According to r²SCAN, a (112)-oriented surface of V2RhIr5 in P4/mmm has a surface energy per unit area of 2.72 J/m². According to r²SCAN, a (10-14)-oriented surface of Er2InTe in R-3m has a surface energy per unit area of 0.68 J/m². At the r²SCAN level, a (110)-oriented surface of Ag2In2SiS6 in Cc (remark: may be polar) shows a surface energy per unit area of 0.43 J/m². At the r²SCAN level, a (21-30)-oriented surface of Mn2Si in P63/mmc (remark: perhaps lowered by a distortion) shows a surface energy per unit area of 1.74 J/m². At the r²SCAN level, a (010)-oriented surface of CrRh6Ga5 in Cmmm shows a surface energy per unit area of 1.49 J/m². At the r²SCAN level, a (10-1)-oriented surface of Na2ReO3 in C2/m shows a surface energy per unit area of 0.81 J/m². At the r²SCAN level, a (110)-oriented surface of Al2MoO6 in P42/mnm shows a surface energy per unit area of 0.80 J/m². At the r²SCAN level, a (100)-oriented surface of TbAg4Cd in F-43m shows a surface energy per unit area of 1.08 J/m². At the r²SCAN level, the (010) surface of Hg4CdSe4S in Imm2 shows a surface energy per unit area of 0.19 J/m². At the r2SCAN+rVV10 level, a (103)-oriented surface of Y2Zr3Si4 in P41212 shows a surface energy per unit area of 2.02 J/m². According to r2SCAN+rVV10, a (100)-oriented surface of Ba2HfTiO6 in Fm-3m has a surface energy per unit area of 1.43 J/m². According to r²SCAN, a (20-1)-oriented surface of Ni4Au2Si7 in C2/m (no spin) has a surface energy per unit area of 1.49 J/m². At the r2SCAN+rVV10 level, a (105)-oriented surface of SrSc2O2 in I4/mmm (remark: perhaps lowered by a distortion) shows a surface energy per unit area of 0.80 J/m². At the r²SCAN level, a (001)-oriented surface of Ac3P2S in Immm shows a surface energy per unit area of 0.90 J/m². According to r2SCAN+rVV10, a (20-3)-oriented surface of Sc5O7 in C2/m has a surface energy per unit area of 1.30 J/m². At the r²SCAN level, the (210) surface of CeRuB2 in Pnma shows a surface energy per unit area of 1.95 J/m².